r2SCAN run on aluminum niobate [P-1, no. 2] finished: E_f = -2.99 eV per atom
PBE+D3(BJ) run on MoWS2Te2 [P-6m2, no. 187] finished: E_f = -0.55 eV per atom